First-principles data

| formula | case | method | remark | solute binding energy relative to a substitutional site in bulk RuAl, negative if bound [eV] |
|---|---|---|---|---|
| substitutional Cu on the Ru site at the Σ3 (112)[1-10] symmetric tilt grain boundary of CsCl-type RuAl | solute on the roomiest Ru site, 0.87 nm² of boundary per solute atom | r2SCAN meta-GGA | not checked against measurements; the host has moments that may be an artifact | 0.05 |